* SrBeGeO4 (space group P63): r²SCAN E_form -2.63 eV per atom